First-principles data

a-FeCuSiB (atomic ratio Fe:Cu:Si:B = 82.6:1:3.1:13.3); r2SCAN (remark: a learned potential made the glass); phonon heat capacity Cv(100 K) in the harmonic approximation: 0.232 J g⁻¹ K⁻¹; phonon heat capacity Cv(150 K) in the harmonic approximation: 0.331 J g⁻¹ K⁻¹; phonon heat capacity Cv(200 K) in the harmonic approximation: 0.388 J g⁻¹ K⁻¹; phonon heat capacity Cv(250 K) in the harmonic approximation: 0.423 J g⁻¹ K⁻¹; phonon heat capacity Cv(300 K) in the harmonic approximation: 0.445 J g⁻¹ K⁻¹; phonon heat capacity Cv(400 K) in the harmonic approximation: 0.470 J g⁻¹ K⁻¹
melt-quenched amorphous GeAsTeSe (atomic ratio Ge:As:Te:Se = 24:10:58:8); r2SCAN+rVV10 (remark: a learned potential made the glass); phonon heat capacity Cv(500 K) in the harmonic approximation: 0.234 J g⁻¹ K⁻¹; phonon heat capacity Cv(600 K) in the harmonic approximation: 0.235 J g⁻¹ K⁻¹
melt-quenched amorphous Ta₂₃.₈Hf₃.₉Sc₂.₁O₇₀.₃; r2SCAN+rVV10 (remark: a learned potential made the glass); phonon heat capacity Cv(500 K) in the harmonic approximation: 0.353 J g⁻¹ K⁻¹; phonon heat capacity Cv(600 K) in the harmonic approximation: 0.366 J g⁻¹ K⁻¹
melt-quenched amorphous Zn₃₇Mg₁₃O₅₀; r2SCAN+rVV10 (remark: a learned potential made the glass); phonon heat capacity Cv(100 K) in the harmonic approximation: 0.248 J g⁻¹ K⁻¹; phonon heat capacity Cv(150 K) in the harmonic approximation: 0.362 J g⁻¹ K⁻¹; phonon heat capacity Cv(200 K) in the harmonic approximation: 0.450 J g⁻¹ K⁻¹; phonon heat capacity Cv(250 K) in the harmonic approximation: 0.514 J g⁻¹ K⁻¹; phonon heat capacity Cv(300 K) in the harmonic approximation: 0.558 J g⁻¹ K⁻¹; phonon heat capacity Cv(400 K) in the harmonic approximation: 0.613 J g⁻¹ K⁻¹
melt-quenched amorphous Hf₁₈.₃Zr₉.₇Si₅.₃O₆₆.₇; r2SCAN+rVV10 (remark: a learned potential made the glass); phonon heat capacity Cv(500 K) in the harmonic approximation: 0.407 J g⁻¹ K⁻¹; phonon heat capacity Cv(600 K) in the harmonic approximation: 0.422 J g⁻¹ K⁻¹
a-MoYZrAl (atomic ratio Mo:Y:Zr:Al = 51:20:17:12); r2SCAN (remark: a learned potential made the glass); phonon heat capacity Cv(500 K) in the harmonic approximation: 0.286 J g⁻¹ K⁻¹; phonon heat capacity Cv(600 K) in the harmonic approximation: 0.288 J g⁻¹ K⁻¹
amorphous La65Al35 oxide; r2SCAN+rVV10 (remark: a learned potential made the glass); phonon heat capacity Cv(100 K) in the harmonic approximation: 0.185 J g⁻¹ K⁻¹; phonon heat capacity Cv(150 K) in the harmonic approximation: 0.264 J g⁻¹ K⁻¹; phonon heat capacity Cv(200 K) in the harmonic approximation: 0.321 J g⁻¹ K⁻¹; phonon heat capacity Cv(250 K) in the harmonic approximation: 0.363 J g⁻¹ K⁻¹; phonon heat capacity Cv(300 K) in the harmonic approximation: 0.393 J g⁻¹ K⁻¹; phonon heat capacity Cv(400 K) in the harmonic approximation: 0.432 J g⁻¹ K⁻¹
melt-quenched amorphous Si–B–O–N (26.1 at.% Si, 13.4 at.% B, 36.9 at.% O and 23.6 at.% N); r2SCAN+rVV10 (remark: a learned potential made the glass; the cells have voids); phonon heat capacity Cv(500 K) in the harmonic approximation: 1.04 J g⁻¹ K⁻¹; phonon heat capacity Cv(600 K) in the harmonic approximation: 1.12 J g⁻¹ K⁻¹
amorphous Zr60Mg40 oxide; r2SCAN+rVV10 (remark: a learned potential made the glass); phonon heat capacity Cv(100 K) in the harmonic approximation: 0.196 J g⁻¹ K⁻¹; phonon heat capacity Cv(150 K) in the harmonic approximation: 0.321 J g⁻¹ K⁻¹; phonon heat capacity Cv(200 K) in the harmonic approximation: 0.420 J g⁻¹ K⁻¹; phonon heat capacity Cv(250 K) in the harmonic approximation: 0.492 J g⁻¹ K⁻¹; phonon heat capacity Cv(300 K) in the harmonic approximation: 0.544 J g⁻¹ K⁻¹; phonon heat capacity Cv(400 K) in the harmonic approximation: 0.608 J g⁻¹ K⁻¹
melt-quenched amorphous Zr₂₉.₇Ti₃.₇O₆₆.₇; r2SCAN+rVV10 (remark: a learned potential made the glass); phonon heat capacity Cv(100 K) in the harmonic approximation: 0.178 J g⁻¹ K⁻¹; phonon heat capacity Cv(150 K) in the harmonic approximation: 0.286 J g⁻¹ K⁻¹; phonon heat capacity Cv(200 K) in the harmonic approximation: 0.370 J g⁻¹ K⁻¹; phonon heat capacity Cv(250 K) in the harmonic approximation: 0.432 J g⁻¹ K⁻¹; phonon heat capacity Cv(300 K) in the harmonic approximation: 0.477 J g⁻¹ K⁻¹; phonon heat capacity Cv(400 K) in the harmonic approximation: 0.533 J g⁻¹ K⁻¹
amorphous La31Te69 oxide; r2SCAN+rVV10 (remark: a learned potential made the glass); phonon heat capacity Cv(100 K) in the harmonic approximation: 0.186 J g⁻¹ K⁻¹; phonon heat capacity Cv(150 K) in the harmonic approximation: 0.250 J g⁻¹ K⁻¹; phonon heat capacity Cv(200 K) in the harmonic approximation: 0.296 J g⁻¹ K⁻¹; phonon heat capacity Cv(250 K) in the harmonic approximation: 0.329 J g⁻¹ K⁻¹; phonon heat capacity Cv(300 K) in the harmonic approximation: 0.353 J g⁻¹ K⁻¹; phonon heat capacity Cv(400 K) in the harmonic approximation: 0.385 J g⁻¹ K⁻¹
melt-quenched amorphous GaSbSe (atomic ratio Ga:Sb:Se = 24:18:58); r2SCAN+rVV10 (remark: a learned potential made the glass); phonon heat capacity Cv(100 K) in the harmonic approximation: 0.209 J g⁻¹ K⁻¹; phonon heat capacity Cv(150 K) in the harmonic approximation: 0.248 J g⁻¹ K⁻¹; phonon heat capacity Cv(200 K) in the harmonic approximation: 0.266 J g⁻¹ K⁻¹; phonon heat capacity Cv(250 K) in the harmonic approximation: 0.276 J g⁻¹ K⁻¹; phonon heat capacity Cv(300 K) in the harmonic approximation: 0.282 J g⁻¹ K⁻¹; phonon heat capacity Cv(400 K) in the harmonic approximation: 0.287 J g⁻¹ K⁻¹
melt-quenched amorphous SiC₄ (mass density 3.101 g cm⁻³); r2SCAN+rVV10 (remark: a learned potential made the glass; the glass is under strong stress); phonon heat capacity Cv(100 K) in the harmonic approximation: 0.120 J g⁻¹ K⁻¹; phonon heat capacity Cv(150 K) in the harmonic approximation: 0.262 J g⁻¹ K⁻¹; phonon heat capacity Cv(200 K) in the harmonic approximation: 0.416 J g⁻¹ K⁻¹; phonon heat capacity Cv(250 K) in the harmonic approximation: 0.566 J g⁻¹ K⁻¹; phonon heat capacity Cv(300 K) in the harmonic approximation: 0.704 J g⁻¹ K⁻¹; phonon heat capacity Cv(400 K) in the harmonic approximation: 0.934 J g⁻¹ K⁻¹
melt-quenched amorphous AsSeS (atomic ratio As:Se:S = 7:60:33); r2SCAN+rVV10 (remark: a learned potential made the glass); phonon heat capacity Cv(100 K) in the harmonic approximation: 0.257 J g⁻¹ K⁻¹; phonon heat capacity Cv(150 K) in the harmonic approximation: 0.309 J g⁻¹ K⁻¹; phonon heat capacity Cv(200 K) in the harmonic approximation: 0.339 J g⁻¹ K⁻¹; phonon heat capacity Cv(250 K) in the harmonic approximation: 0.356 J g⁻¹ K⁻¹; phonon heat capacity Cv(300 K) in the harmonic approximation: 0.366 J g⁻¹ K⁻¹; phonon heat capacity Cv(400 K) in the harmonic approximation: 0.378 J g⁻¹ K⁻¹
melt-quenched amorphous Ga–Bi–Te–O (14.4 at.% Ga, 13.7 at.% Bi, 9.9 at.% Te and 62 at.% O); r2SCAN+rVV10 (remark: a learned potential made the glass); phonon heat capacity Cv(500 K) in the harmonic approximation: 0.369 J g⁻¹ K⁻¹; phonon heat capacity Cv(600 K) in the harmonic approximation: 0.380 J g⁻¹ K⁻¹
melt-quenched amorphous Bi–Si–Nb–O (25.3 at.% Bi, 5.9 at.% Si, 5.5 at.% Nb and 63.4 at.% O); r2SCAN+rVV10 (remark: a learned potential made the glass); phonon heat capacity Cv(100 K) in the harmonic approximation: 0.144 J g⁻¹ K⁻¹; phonon heat capacity Cv(150 K) in the harmonic approximation: 0.194 J g⁻¹ K⁻¹; phonon heat capacity Cv(200 K) in the harmonic approximation: 0.232 J g⁻¹ K⁻¹; phonon heat capacity Cv(250 K) in the harmonic approximation: 0.259 J g⁻¹ K⁻¹; phonon heat capacity Cv(300 K) in the harmonic approximation: 0.280 J g⁻¹ K⁻¹; phonon heat capacity Cv(400 K) in the harmonic approximation: 0.306 J g⁻¹ K⁻¹